{"compound": "gas-phase reaction [Al(NEt2)3]2 → 2 Al(NEt2)3", "method": "a collision-limit estimate on ωB97M(2)//PBE0-D3(BJ)", "remark": "not checked against measurements", "log10 of an upper bound on the high-pressure rate constant in s⁻¹ at 200 °C": 2.5, "log10 of an upper bound on the high-pressure rate constant in s⁻¹ at 300 °C": 5.9, "log10 of an upper bound on the high-pressure rate constant in s⁻¹ at 400 °C": 8.2}
{"compound": "reaction of the OH⁻ anion with Si(OH)₃–NHCH₃ (model compound for SiCN) that cleaves the Si–N linkage in water", "system": "3 additional explicit water molecules, 1 M etchant, associative mechanism", "method": "ωB97M-V/SMD//B3LYP-D4", "remark": "this method missed its lab check; the change with temperature is unreliable; ωB97M-V's Si-N barriers are far below those from measured etch rates", "largest free energy barrier at 80 °C measured from the reactants or any preceding minimum [kJ/mol]": 53.9, "log10(k_Eyring/s⁻¹) per bond at 80 °C with 1 mol/L etchant": 4.9}
{"compound": "cubic BN", "system": "In_B, neutral charge state", "method": "HSE06", "remark": "from a small supercell, whose images affect the defect strongly", "isotropic on-site force constant of In [eV/Å²]": 42.1}
{"compound": "polar orthorhombic (Pca21) HfO2 with Y on 6.25% of the cation sites and compensating vacancies on 1.56% of the O sites", "system": "stress-free, one quasi-random Hf30Y2O63 cell", "method": "r2SCAN+rVV10", "remark": "not checked against measurements", "tr(ε∞)/3": 4.67}
{"compound": "c-HfO₂ (111) slab in vacuum (Fm-3m, 5 cation layers)", "system": "H₂O coverage of 4 per 44 Å² on each side", "method": "one-shot HSE06 on r2SCAN+rVV10 orbitals and geometries", "remark": "not checked against measurements", "energy of the parent bulk crystal relative to the bulk monoclinic (P21/c) phase [meV per cation]": 238.1}
{"compound": "bare W(110) surface", "system": "MoCl5 adsorbed on a full inhibitor layer of methanesulfonic acid (bound by MeSO3H → CH3SO3* + ½ H2; 6.1 per nm²), slab cell with a surface area of 1.48 nm²", "method": "r2SCAN+rVV10", "remark": "not checked against measurements; the adsorbed precursor is ionized, so this holds only at about one per cell", "non-dissociative adsorption energy (negative if bound) [eV]": -2.01}
{"compound": "gaseous HfCl3(PMe3)", "system": "name: trichloro(trimethylphosphine)hafnium", "method": "ωB97M-V//ωB97X-D3(BJ)", "remark": "not checked against measurements", "adiabatic ionisation energy [eV]": 5.54}
{"compound": "CH3OH adsorbed on Ir(211)", "method": "detailed balance with unit sticking on r2SCAN+rVV10//rev-vdW-DF2", "remark": "the same calculation in rev-vdW-DF2 missed its lab check on binding energies", "lg(k_des/s⁻¹) at T = 200 °C": 5.0, "lg(k_des/s⁻¹) at T = 300 °C": 6.8, "lg(k_des/s⁻¹) at T = 400 °C": 8.1}